Calculated properties

With DFT (LDA), we obtain for a two-dimensional (2D) nanosheet of Sn$_{2}$S$_{3}$Te a CBM depth below vacuum of 5.61 eV.
With r²SCAN+SOC, we obtain for a (110) slab of Cu$_{2}$SnS$_{2}$Se (Cmc2$_{1}$, orthorhombic) (17.3 Å thick) a surface energy of 0.44 J/m².
With DFT (LDA), we obtain for the (110) surface of Mg4Sc3Ag (P4/mmm) (12.3 Å film) a computed electronic band gap of 0.00 eV.
With DFT-PBEsol, we obtain for Ni substituting for Cu (2-fold site) in CuSbS2 (P-1) (1 in 8) a net spin magnetisation per cell of 1 Bohr magnetons and a maximum local spin moment of 0.476 Bohr magnetons.
With DFT-PBEsol, we obtain for Sc8AlInBi2N4 (Imm2) a computed electronic band gap of 0.00 eV.
With DFT-HSE06, we obtain for the (11-20) surface of ZnHfN2 (P3m1) (9.7 Å film) a CBM depth below vacuum of 1.75 eV.
Calculations on an In-on-Zn substitution (site 1 of 2) in Au$_{8}$AgZn$_{5}$ (I$\bar{4}$, tetragonal) (sublattice concentration 1/10) with PET-OMat-S (machine-learned potential) yield an energy of substitution of 0.27 eV.
Calculations on a sheet of Si2Se (Cmcm) (2 layers) with rVV10 yield a cleaving energy of 0.39 J/m².
With MACE-MPA-0 (machine-learned potential), we obtain for a Na-on-Ca substitution in CaAgRhH$_{6}$ (F$\bar{4}$3m, cubic) (sublattice concentration 1/8) an energy of substitution of 2.18 eV.
Calculations on a Sn-on-Bi substitution in MgCu$_{4}$Bi (F$\bar{4}$3m, cubic) (12.5% Sn-doped) with DFT (LDA) yield a DOS near E$_{F}$ (about ±0.4 eV) of 0.287 states/eV per atom.
With DFT-PBEsol, we obtain for a (010) slab of Pb$_{4}$SnSe$_{4}$Te (Cm, monoclinic) (8.7 Å thick) a surface energy of 0.35 J/m².
With AM05, we obtain for a (110) slab of Co$_{4}$PdNi (Amm2, orthorhombic) (6.4 Å thick) a computed electronic band gap of 0.00 eV.
Calculations on a (10$\bar{1}$0) slab of TiNb$_{2}$Zn$_{6}$ (P6/mmm, hexagonal) (6.3 Å thick) with DFT-PBEsol yield a surface energy of 1.88 J/m².
Calculations on a Cl-on-Se substitution (site 1 of 3) in La$_{8}$Ge$_{3}$Se$_{5}$ (R$\bar{3}$m, rhombohedral) (sublattice concentration 1/10) with r²SCAN+D3(BJ) yield a DOS near E$_{F}$ (about ±0.4 eV) of 0.322 states/eV per atom.
With MACE-MPA-0 (machine-learned potential), we obtain for diyttrium triselenide (R$\bar{3}$c, rhombohedral) an E$_{f}$ of -1.88 eV per atom.
Calculations on SnGeSi7C3 (Cm) with DFT-HSE06 (remark: doubtful: it includes the strain energy of another functional's geometry) yield an excess enthalpy over a mechanical mixture of Cm Ge$_{2}$Si$_{7}$C$_{3}$ and Cm Sn$_{2}$Si$_{7}$C$_{3}$ of 46.17 meV/atom.